Calculated properties

r²SCAN predicts that Sc:Hf$_{0.5}$Zr$_{0.5}$O$_2$ in the antipolar Pbca phase, 6.25 cation% Sc, with compensating V_O on 1.56% of O sites (Hf$_{15}$Zr$_{15}$Sc$_2$O$_{63}$ SQS supercell, one configuration, matched to the polar phase's (001) plane at +2% biaxial strain, own lowest-energy orientation) (remark: not checked against measurements) has a film energy relative to the polar orthorhombic phase (Pca2_1) film of -17.8 meV per formula unit. r²SCAN predicts that antipolar orthorhombic (Pbca) ZrO2 with Ba on 3.12% of the cation sites and compensating vacancies on 1.56% of the O sites (clamped to the polar phase's (001) plane at +1% biaxial strain, in its own lowest orientation, one quasi-random Zr31BaO63 cell) (remark: not checked against measurements) has a film energy relative to the polar orthorhombic phase (Pca2_1) film of -14.5 meV per formula unit. PBEsol predicts that Mg:HfO$_2$ in the antipolar Pbca phase, 3.12 cation% Mg, with compensating V_O on 1.56% of O sites (Hf$_{31}$MgO$_{63}$ SQS supercell, one configuration, matched to the polar phase's (111) plane at -1% biaxial strain, own lowest-energy orientation) (remark: not checked against measurements) has a film energy relative to the polar orthorhombic phase (Pca2_1) film of -16.4 meV per formula unit. PBEsol predicts that Si-substituted Pca2₁ ZrO$_2$, 6.25% of cation sites (Zr$_{30}$Si$_2$O$_{64}$ SQS supercell, one configuration, matched to the polar phase's (001) plane at -2% biaxial strain, own lowest-energy orientation) (remark: not checked against measurements) has a film energy relative to the polar orthorhombic phase (Pca2_1) film of 0.5 meV per formula unit. r²SCAN gives HfO$_2$ (monoclinic, P21/c) (in-plane cell vectors of the polar phase's (011) plane scaled by +2% biaxial strain, own orientation of lowest energy) (remark: not checked against measurements) a film energy relative to the polar orthorhombic phase (Pca2_1) film of 31.1 meV per formula unit. PBEsol predicts that ZrO$_2$ (monoclinic, P21/c) (in-plane cell vectors of the polar phase's (001) plane scaled by -3% biaxial strain, own orientation of lowest energy) (remark: not checked against measurements) has a film energy relative to the polar orthorhombic phase (Pca2_1) film of -42.8 meV per formula unit. r²SCAN+rVV10 gives Pbcn-phase HfO$_2$ with Ce substituting 6.25% of the cations (Hf$_{30}$Ce$_2$O$_{64}$ SQS supercell, one configuration, matched to the polar phase's (001) plane at -3% biaxial strain, own lowest-energy orientation) (remark: not checked against measurements) a film energy relative to the polar orthorhombic phase (Pca2_1) film of -1.5 meV per formula unit. HSE06 on r²SCAN+rVV10 geometries predicts that antipolar orthorhombic (Pbca) ZrO2 with Ti on 6.25% of the cation sites (clamped to the polar phase's (001) plane at -2% biaxial strain, in its own lowest orientation, one quasi-random Zr30Ti2O64 cell) (remark: not checked against measurements) has a film energy relative to the polar orthorhombic phase (Pca2_1) film of -24.1 meV per formula unit. HSE06 on r²SCAN+rVV10 geometries predicts that aluminum-doped tetragonal ZrO$_2$ (space group P42/nmc) with Al on 6.25% of its cation sites and compensating vacancies on 1.56% of its O sites (Zr$_{30}$Al$_2$O$_{63}$ SQS supercell, one configuration, matched to the polar phase's (001) plane at +1% biaxial strain, own lowest-energy orientation) (remark: the same calculation in r2SCAN+rVV10 missed its lab check; the tetragonal cell is distorted, and is tetragonal only on average) has a film energy relative to the polar orthorhombic phase (Pca2_1) film of -1.6 meV per formula unit. r²SCAN gives Hf$_{0.5}$Zr$_{0.5}$O$_2$ (polar orthorhombic Pca2₁) doped with Gd on 6.25% of the cation sublattice and charge-balanced by vacancies on 1.56% of O sites (Hf$_{15}$Zr$_{15}$Gd$_2$O$_{63}$ SQS supercell, one configuration, matched to the polar phase's (111) plane at 0% biaxial strain, own lowest-energy orientation) (remark: not checked against measurements) a film energy relative to the polar orthorhombic phase (Pca2_1) film of 0.0 meV per formula unit. HSE06 on r²SCAN+rVV10 geometries gives calcium-doped tetragonal ZrO$_2$ (space group P42/nmc) with Ca on 3.12% of its cation sites and compensating vacancies on 1.56% of its O sites (Zr$_{31}$CaO$_{63}$ SQS supercell, one configuration, matched to the polar phase's (111) plane at +1% biaxial strain, own lowest-energy orientation) (remark: the same calculation in r2SCAN+rVV10 missed its lab check) a film energy relative to the polar orthorhombic phase (Pca2_1) film of 20.8 meV per formula unit. r²SCAN+rVV10 predicts that the antipolar Pbca phase of Hf$_{0.5}$Zr$_{0.5}$O$_2$ (Hf$_{16}$Zr$_{16}$O$_{64}$ SQS supercell, one configuration, matched to the polar phase's (001) plane at -3% biaxial strain, own lowest-energy orientation) (remark: not checked against measurements) has a film energy relative to the polar orthorhombic phase (Pca2_1) film of -94.9 meV per formula unit. LDA predicts that Sr:HfO$_2$ in the antipolar Pbca phase, 3.12 cation% Sr, with compensating V_O on 1.56% of O sites (Hf$_{31}$SrO$_{63}$ SQS supercell, one configuration, matched to the polar phase's (111) plane at -1% biaxial strain, own lowest-energy orientation) (remark: not checked against measurements) has a film energy relative to the polar orthorhombic phase (Pca2_1) film of -21.0 meV per formula unit. r²SCAN+rVV10 predicts that monoclinic ZrO$_2$ (P21/c) alloyed with Ge at 6.25% of the metal sites (Zr$_{30}$Ge$_2$O$_{64}$ SQS supercell, one configuration, matched to the polar phase's (111) plane at 0% biaxial strain, own lowest-energy orientation) (remark: not checked against measurements; the monoclinic phase is strongly distorted) has a film energy relative to the polar orthorhombic phase (Pca2_1) film of 19.8 meV per formula unit. LDA gives antipolar orthorhombic (Pbca) Hf0.5Zr0.5O2 with La on 6.25% of the cation sites and compensating vacancies on 1.56% of the O sites (clamped to the polar phase's (111) plane at -2% biaxial strain, in its own lowest orientation, one quasi-random Hf15Zr15La2O63 cell) (remark: not checked against measurements) a film energy relative to the polar orthorhombic phase (Pca2_1) film of -6.2 meV per formula unit. LDA predicts that tetragonal (P42/nmc) ZrO2 with Gd on 6.25% of the cation sites and compensating vacancies on 1.56% of the O sites (clamped to the polar phase's (111) plane at -1% biaxial strain, in its own lowest orientation, one quasi-random Zr30Gd2O63 cell) (remark: the same calculation in r2SCAN+rVV10 missed its lab check) has a film energy relative to the polar orthorhombic phase (Pca2_1) film of -24.6 meV per formula unit. PBEsol predicts that Pbcn-phase HfO$_2$ with Si substituting 6.25% of the cations (Hf$_{30}$Si$_2$O$_{64}$ SQS supercell, one configuration, matched to the polar phase's (001) plane at -1% biaxial strain, own lowest-energy orientation) (remark: not checked against measurements) has a film energy relative to the polar orthorhombic phase (Pca2_1) film of 32.4 meV per formula unit. r²SCAN+rVV10 gives Sr:ZrO$_2$ in the antipolar Pbca phase, 3.12 cation% Sr, with compensating V_O on 1.56% of O sites (Zr$_{31}$SrO$_{63}$ SQS supercell, one configuration, matched to the polar phase's (111) plane at +3% biaxial strain, own lowest-energy orientation) (remark: not checked against measurements) a film energy relative to the polar orthorhombic phase (Pca2_1) film of 5.1 meV per formula unit. r²SCAN predicts that polar orthorhombic (Pca21) HfO2 with Ba on 3.12% of the cation sites and compensating vacancies on 1.56% of the O sites (clamped to the polar phase's (111) plane at 0% biaxial strain, in its own lowest orientation, one quasi-random Hf31BaO63 cell) (remark: not checked against measurements) has a film energy relative to the polar orthorhombic phase (Pca2_1) film of 0.0 meV per formula unit. LDA gives Al-doped monoclinic Hf$_{0.5}$Zr$_{0.5}$O$_2$ (P21/c) with Al on 6.25% of cation sites and charge-compensating vacancies on 1.56% of O sites (Hf$_{15}$Zr$_{15}$Al$_2$O$_{63}$ SQS supercell, one configuration, matched to the polar phase's (001) plane at -2% biaxial strain, own lowest-energy orientation) (remark: not checked against measurements) a film energy relative to the polar orthorhombic phase (Pca2_1) film of -26.1 meV per formula unit. r²SCAN+rVV10 predicts that Y-doped monoclinic ZrO$_2$ (P21/c) with Y on 6.25% of cation sites and charge-compensating vacancies on 1.56% of O sites (Zr$_{30}$Y$_2$O$_{63}$ SQS supercell, one configuration, matched to the polar phase's (001) plane at +2% biaxial strain, own lowest-energy orientation) (remark: not checked against measurements) has a film energy relative to the polar orthorhombic phase (Pca2_1) film of -56.8 meV per formula unit. LDA gives polar orthorhombic (Pca21) Hf0.5Zr0.5O2 with Ti on 6.25% of the cation sites (clamped to the polar phase's (001) plane at -2% biaxial strain, in its own lowest orientation, one quasi-random Hf15Zr15Ti2O64 cell) (remark: not checked against measurements) a film energy relative to the polar orthorhombic phase (Pca2_1) film of -22.6 meV per formula unit. r²SCAN+rVV10 gives monoclinic (P21/c) Hf0.5Zr0.5O2 with Ge on 6.25% of the cation sites (clamped to the polar phase's (111) plane at -1% biaxial strain, in its own lowest orientation, one quasi-random Hf15Zr15Ge2O64 cell) (remark: not checked against measurements; the monoclinic phase is strongly distorted) a film energy relative to the polar orthorhombic phase (Pca2_1) film of -1.2 meV per formula unit. r²SCAN+rVV10 gives Sc-doped monoclinic ZrO$_2$ (P21/c) with Sc on 6.25% of cation sites and charge-compensating vacancies on 1.56% of O sites (Zr$_{30}$Sc$_2$O$_{63}$ SQS supercell, one configuration, matched to the polar phase's (111) plane at +3% biaxial strain, own lowest-energy orientation) (remark: not checked against measurements; the polar phase is strongly distorted) a film energy relative to the polar orthorhombic phase (Pca2_1) film of -35.8 meV per formula unit. HSE06 on r²SCAN+rVV10 geometries gives magnesium-doped tetragonal ZrO$_2$ (space group P42/nmc) with Mg on 3.12% of its cation sites and compensating vacancies on 1.56% of its O sites (Zr$_{31}$MgO$_{63}$ SQS supercell, one configuration, matched to the polar phase's (001) plane at -1% biaxial strain, own lowest-energy orientation) (remark: the same calculation in r2SCAN+rVV10 missed its lab check) a film energy relative to the polar orthorhombic phase (Pca2_1) film of 21.1 meV per formula unit. r²SCAN predicts that polar orthorhombic (Pca21) Hf0.5Zr0.5O2 with Ca on 3.12% of the cation sites and compensating vacancies on 1.56% of the O sites (clamped to the polar phase's (001) plane at +1% biaxial strain, in its own lowest orientation, one quasi-random Zr16Hf15CaO63 cell) (remark: not checked against measurements) has a film energy relative to the polar orthorhombic phase (Pca2_1) film of -5.5 meV per formula unit. r²SCAN+rVV10 predicts that Ce-substituted Pca2₁ Hf$_{0.5}$Zr$_{0.5}$O$_2$, 6.25% of cation sites (Hf$_{15}$Zr$_{15}$Ce$_2$O$_{64}$ SQS supercell, one configuration, matched to the polar phase's (111) plane at +2% biaxial strain, own lowest-energy orientation) (remark: not checked against measurements) has a film energy relative to the polar orthorhombic phase (Pca2_1) film of 0.0 meV per formula unit. PBEsol gives magnesium-doped tetragonal Hf$_{0.5}$Zr$_{0.5}$O$_2$ (space group P42/nmc) with Mg on 3.12% of its cation sites and compensating vacancies on 1.56% of its O sites (Zr$_{16}$Hf$_{15}$MgO$_{63}$ SQS supercell, one configuration, matched to the polar phase's (111) plane at +2% biaxial strain, own lowest-energy orientation) (remark: the same calculation in r2SCAN+rVV10 missed its lab check; the tetragonal cell is distorted, and is tetragonal only on average) a film energy relative to the polar orthorhombic phase (Pca2_1) film of 10.4 meV per formula unit. LDA gives polar orthorhombic (Pca21) HfO2 with Ti on 6.25% of the cation sites (clamped to the polar phase's (111) plane at -3% biaxial strain, in its own lowest orientation, one quasi-random Hf30Ti2O64 cell) (remark: not checked against measurements) a film energy relative to the polar orthorhombic phase (Pca2_1) film of -0.9 meV per formula unit.